Calculated properties

Nb$_2$ScC$_3$ (No. 62) | r2SCAN | shear modulus: 201 GPa | Young's modulus: 482 GPa
ThP$_2$S$_6$ (No. 84) | r2SCAN+rVV10 | shear modulus: 12 GPa | Young's modulus: 30 GPa
breithauptite (nickel monoantimonide) | r2SCAN | shear modulus: 59 GPa | Young's modulus: 153 GPa
HfZnAl2 (Cmcm) | r2SCAN | shear modulus: 62 GPa | Young's modulus: 157 GPa
Pd4Au5 (I4/mmm) | r2SCAN | shear modulus: 41 GPa | Young's modulus: 113 GPa
TaHoC$_2$ (No. 166) | r2SCAN | shear modulus: 170 GPa | Young's modulus: 409 GPa
Zn$_4$TeS$_3$ (No. 160) | r2SCAN+rVV10 | shear modulus: 32 GPa | Young's modulus: 83 GPa
NiAsO3 (P-31m) | r2SCAN+U | shear modulus: 50 GPa | Young's modulus: 130 GPa
melilite-type Be$_2$LiNa$_2$F$_7$ | r2SCAN | shear modulus: 17 GPa | Young's modulus: 44 GPa
sillimanite (Al$_2$SiO$_5$) (No. 62) | r2SCAN | shear modulus: 94 GPa | Young's modulus: 239 GPa [experiment: shear modulus 92.86 GPa (sillimanite, single crystal, isotropic average), Young's modulus 236 GPa (sillimanite, single crystal, isotropic average)]
ScKH$_2$As$_2$O$_8$ (No. 15) | r2SCAN+rVV10 | shear modulus: 27 GPa | Young's modulus: 69 GPa
InCd$_2$CuS$_4$ (No. 121) | r2SCAN+rVV10 | shear modulus: 20 GPa | Young's modulus: 56 GPa
CaRu2O6 (P-31m) | r2SCAN | shear modulus: 49 GPa | Young's modulus: 129 GPa
VNbGeC (No. 186) | r2SCAN | shear modulus: 98 GPa | Young's modulus: 252 GPa
La$_2$GeSi$_2$ (No. 63) | r2SCAN | shear modulus: 39 GPa | Young's modulus: 100 GPa
Zn$_5$Cu (No. 189) | r2SCAN+rVV10 | shear modulus: 65 GPa | Young's modulus: 165 GPa
YAgSb2 (P4/nmm) | r2SCAN | shear modulus: 33 GPa | Young's modulus: 85 GPa
CrTlTeO$_6$ (No. 163) | r2SCAN+U | shear modulus: 65 GPa | Young's modulus: 170 GPa
Pd$_3$Ge (No. 140) | r2SCAN | shear modulus: 48 GPa | Young's modulus: 131 GPa
VTa$_3$O$_8$ (No. 8) | r2SCAN | shear modulus: 60 GPa | Young's modulus: 159 GPa
double perovskite lanthanum magnesium titanate | r2SCAN+U | shear modulus: 91 GPa | Young's modulus: 228 GPa
fluorite-type cobalt disilicide | PBEsol | shear modulus: 75 GPa | Young's modulus: 201 GPa [experiment: Young's modulus 160 GPa]
Cu2CdSnTe2S2 (C2) | r2SCAN+rVV10 | shear modulus: 22 GPa | Young's modulus: 60 GPa
Ag$_2$Li$_3$ (No. 63) | r2SCAN+rVV10 | shear modulus: 16 GPa | Young's modulus: 41 GPa